DFT results

| Compound | Space group | System | Functional | Theoretical smallest direct gap [eV] | lab value |
|---|---|---|---|---|---|
| rhombohedral NaMgP | R$\bar{3}$m | constrained to the NaMgAs lattice | r2SCANh | 2.343 | - |
| tetragonal ScAsO$_4$ | I4$_1$/a | - | hybrid DFT (HSE06) | 5.899 | - |
| orthorhombic InGaSb$_2$ | Pmc2$_1$ | - | hybrid DFT (HSE06) | 0.413 | Ga0.5In0.5Sb (alloy, F-43m): band gap = 0.43 eV |
| tetragonal CuInSiS$_4$ | I$\bar{4}$ | biaxially strained by +1% in the (001) plane | r2SCAN+D4 | 1.926 | - |